Computed values

ion-pair production in the gas phase (e + Cr(CO)$_5$(PF$_3$) → Cr(CO)$_5$⁺ + PF$_3$⁻ + e) | B2GP-PLYP-D3(BJ)//ωB97X-D3(BJ) (remark: not checked against measurements; the double hybrid and the other functionals disagree; a ground state's spin is unsure) | thermodynamic threshold (T = 0 K) 11.27 eV
gas-phase dissociative ionization e⁻ + BMe2(acac) → BMe2⁺ + acac + 2 e⁻, acac: acetylacetonato | B2GP-PLYP-D3(BJ)//ωB97X-D3(BJ) (remark: not checked against measurements) | thermodynamic threshold (T = 0 K) 11.64 eV